{"compound": "triclinic Ag2GeHgS2SeTe", "space_group": "No. 1", "method": "HSE06 hybrid DFT", "formation energy from the elements [eV per atom]": -0.27}
{"compound": "trigonal BaO18Si8Sr", "space_group": "No. 149", "method": "SOGGA11", "remark": "doubtful: it includes the strain energy of another functional's geometry", "formation energy from the elements [eV per atom]": -2.56}
{"compound": "orthorhombic CuMoRhW", "space_group": "No. 47", "method": "MACE-MPA-0 (machine-learned potential)", "formation energy from the elements [eV per atom]": 0.11}
{"compound": "tetragonal Hf2N4TiZr", "space_group": "No. 99", "method": "PET-OMat-S (machine-learned potential)", "formation energy from the elements [eV per atom]": -1.78}
{"compound": "SrLaAuIn", "space_group": "F-43m", "method": "r²SCAN-L", "formation energy from the elements [eV per atom]": -0.61}
{"compound": "tetragonal NbPt", "space_group": "No. 129", "method": "r2SCAN meta-GGA", "formation energy from the elements [eV per atom]": -0.46}
{"compound": "trigonal CN3Nb2Ta2", "space_group": "No. 156", "method": "PET-MAD-S 1.6 (machine-learned potential)", "formation energy from the elements [eV per atom]": -1.03}
{"compound": "hexagonal B2Os", "method": "DFT-LDA", "formation energy from the elements [eV per atom]": -0.21}
{"compound": "tetragonal Ge2LaMnPd", "space_group": "No. 119", "method": "GAM", "formation energy from the elements [eV per atom]": -0.50}
{"compound": "tetragonal CaCuPtSi2", "space_group": "No. 119", "method": "DFT-LDA", "formation energy from the elements [eV per atom]": -0.73}
{"compound": "orthorhombic AgGaSr2", "space_group": "No. 38", "method": "BEEF-vdW", "remark": "doubtful: it relaxed to a cell whose proportions differ from the given one's by over 8%", "formation energy from the elements [eV per atom]": -0.34}
{"compound": "orthorhombic CoMoPtTa", "space_group": "No. 47", "method": "HSE06 hybrid DFT", "formation energy from the elements [eV per atom]": -0.18}
{"compound": "rhombohedral Al4As2NP", "space_group": "No. 160", "method": "DFT-LDA", "formation energy from the elements [eV per atom]": -0.55}
{"compound": "trigonal Al3Ga2InSb6", "space_group": "No. 156", "method": "r²SCAN+SOC", "formation energy from the elements [eV per atom]": -0.24}
{"compound": "cubic PtRu3", "space_group": "No. 221", "method": "HSE06 hybrid DFT", "formation energy from the elements [eV per atom]": 0.08}
{"compound": "orthorhombic Ge3Pb2", "space_group": "No. 74", "method": "PET-OMAD-S (machine-learned potential)", "formation energy from the elements [eV per atom]": 0.23}
{"compound": "tetragonal Al2CaGaPt", "space_group": "No. 107", "method": "SCAN+rVV10", "formation energy from the elements [eV per atom]": -0.92}
{"compound": "trigonal HfInNV", "space_group": "No. 164", "method": "MACE-MPA-0 (machine-learned potential)", "formation energy from the elements [eV per atom]": -0.79}
{"compound": "trigonal Bi2CsLi5", "space_group": "No. 156", "method": "DFT (PBEsol)", "formation energy from the elements [eV per atom]": -0.49}
{"compound": "orthorhombic PtRhW", "space_group": "No. 44", "method": "MS-PBEl", "formation energy from the elements [eV per atom]": -0.34}
{"compound": "monoclinic S2SeY2", "space_group": "No. 12", "method": "r2SCAN meta-GGA", "formation energy from the elements [eV per atom]": -2.36}
{"compound": "tetragonal AuNiPtTa", "space_group": "No. 119", "method": "DFT (PBEsol)", "formation energy from the elements [eV per atom]": -0.35}
{"compound": "tetragonal BMn2", "space_group": "No. 140", "lab value": "formation enthalpy -91.6 kJ/mol (tetragonal, 298 K)", "method": "mBEEF", "formation energy from the elements [eV per atom]": -0.09}
{"compound": "CoAgSn4", "space_group": "P4/mmm", "method": "DFT (PBEsol)", "formation energy from the elements [eV per atom]": -0.04}